Calculations on SrF2 in #225 (fluorite, sheared on the (001) plane in the [100] direction, all other stresses relaxed to zero) with DFT-r2SCAN (remark: not checked against measurements; approximate; only a few wavevectors were tested) yield an ideal strength (true stress, limited by phonon instability) of 8.23 GPa and a shear strain (engineering) at the first loss of stability of 26.2 %. With G0W0@ωB97X-D3(BJ)//ωB97X-D3(BJ), we obtain for gaseous Te(NH2)(OtBu) (name: amido(tert-butoxo)tellurium) (remark: not checked against measurements) a negative of the energy of occupied level 8 relative to vacuum, counted from the highest, degenerate levels grouped of 13.6 eV, a negative of the energy of occupied level 9 relative to vacuum, counted from the highest, degenerate levels grouped of 14.1 eV, a negative of the energy of occupied level 10 relative to vacuum, counted from the highest, degenerate levels grouped of 14.3 eV, a negative of the energy of occupied level 11 relative to vacuum, counted from the highest, degenerate levels grouped of 15.5 eV, a negative of the energy of occupied level 12 relative to vacuum, counted from the highest, degenerate levels grouped of 15.8 eV and a negative of the energy of occupied level 13 relative to vacuum, counted from the highest, degenerate levels grouped of 16.8 eV.